DFT results

BiSm₂O₂(103) surface [I4/mmm]; r²SCAN; ΔE_ads of undissociated H₂O at the r²SCAN level -0.91 eV
Cu2In2Te3S [C2], interstitial H; r²SCAN+rVV10, against HSE06's band edges; ionisation energy of the defect's deepest level with respect to the closer band edge 0.36 eV; EC − ED 0.36 eV; acceptor level above the VBM 0.63 eV; E_f(H_i⁺, EF = E_VBM) 1.23 eV
baddeleyite-type TaON, C at an interstitial site; the study of a defect (r²SCAN, against HSE06's band edges); E_f(defect) at EF = (EV + EC)/2 for the most favorable chemical potentials 4.31 eV; interstitial formation energy at mid-gap (elemental reference) 4.31 eV
In₇Ag₅Ca [Imm2]; r²SCAN; average energy of a set of vacancies 0.17 eV
Al₂Sr₃O₆(112̄0) surface [R3c]; r²SCAN (remark: perhaps lowered by a distortion); surface energy σ 1.58 J m⁻²
Pt₂Y₇Se₂ [Imm2]; r²SCAN; bulk modulus 69 GPa
Li₂O(110) surface [Fm3̄m], slab: large; r²SCAN; NH₃ adsorption energy E_ads from the exchange-correlation functional used in this trial -0.69 eV
monoclinic NbAlO₄, substitutional Cu impurity at the Al site; r²SCAN, against HSE06's band edges; EC − ED 4.09 eV; acceptor level above the VBM 2.76 eV; ionisation energy of the defect's deepest level with respect to the closer band edge 2.36 eV
Ca7Ag16GaTe16 [P-3m1]; HSEsol; net spin moment 0.01 μ_B/atom
B2 AuMg(211) surface [Pm3̄m]; r²SCAN; work function Φ 3.94 eV
Al₂Pr₂Ge(130) surface [Immm]; r²SCAN; surface energy σ 0.80 J m⁻²
BiYCa₂O₆(112̄6) surface [R3]; r²SCAN; surface energy σ 1.26 J m⁻²
CuCSO₃F₃ [R3̄]; HSE; calculated energy gap 4.17 eV
Sc₅Si₃(112̄2) surface [P6₃/mcm]; r²SCAN; surface energy σ 1.51 J m⁻²
Hf2ZnAl3 [R-3m], (0001) surface; r²SCAN; surface energy σ 1.93 J m⁻²
Ga₂Co₃La [P6/mmm]; r²SCAN; V/N 15.5 Å3/atom
Al₇Cu₂₄Mg [Imm2]; r²SCAN; shear modulus μ 51 GPa; modulus of elasticity in tension 136 GPa
Ba8Bi4O17 [Cm]; r²SCAN; electron polaron level below the CBM 1.06 eV; energy gain on self-trapping of an excess electron 0.48 eV; Bi-centered electron polaron level depth 1.06 eV
Cu₃LaSe₃ [P3̄1m]; an optimally tuned hybrid (PBE-based, with a spin-orbit correction); calculated energy difference ΔEg between the smallest direct and fundamental band gaps using the optimally tuned (OT) hybrid 0.22 eV
Ti5Co3 [P4/mmm]; r²SCAN; elongation of the equilibrium crystal shape 1; equilibrium crystal shape (ECS) flatness 1.07; percentage area of the main crystallographic form in the equilibrium habit 46 %; area-weighted mean surface energy from the Wulff construction 2.22 J m⁻²; nanoparticle formation energy (size 5 nm) -0.044 eV per atom; sphericity of the equilibrium crystal shape 0.94
alpha-Mg₂C₃; r²SCAN; net spin moment 0.00 μ_B/atom
Ag₁₆LuB₁₅Se₃₂(110) surface [I4̄]; r²SCAN; surface energy σ 0.16 J m⁻²
Mn₁₁Ge₈(100) surface [Pnma]; r²SCAN (remark: on (100), next to Mn); r2SCAN activation energy for H₂ dissociation from the gas phase 0.246 eV; DFT-r2SCAN energy of side-by-side H₂ dissociation products -0.47 eV; r2SCAN transition-state energy for H₂ dissociation 0.25 eV
ordered CdTe₀.₇₅S₀.₂₅ [P4̄3m]; r²SCAN+rVV10; shear modulus μ 14 GPa; modulus of elasticity in tension 37 GPa
Al₂Ga₄O₉ [P3̄c1]; HSE; calculated min. direct gap 5.73 eV; volumetric mass density 5.72 g/cc; decomposition energy (negative if stable) 27 meV per atom
SnCuLiO₄ [C2/m]; r²SCAN; maximum local magnetic moment 0.99 μB; net magnetization 0.00 T; E(lowest non-FM order) − E(FM) -37 meV per magnetic atom
AgLaCa₂F₈ [I4/mmm]; PBE0; E_form -3.67 eV per atom
Bi₄Zn₂Sr₃ [C2/m]; r²SCAN+rVV10; E_form -0.70 eV per atom
PbCsBr₃(111) surface [Pnma]; r²SCAN+rVV10; surface energy σ 0.27 J m⁻²
Hf₃C₂F₂ [R3̄m], spin polarisation off; r²SCAN; V/N 13.0 Å3/atom
NaBC4N4 [Fd-3m], (111) surface; r²SCAN; surface energy σ 0.13 J m⁻²
In₂Cd₃S₆ [P3m1]; G0W0 with spin-orbit coupling; calculated energy gap 1.67 eV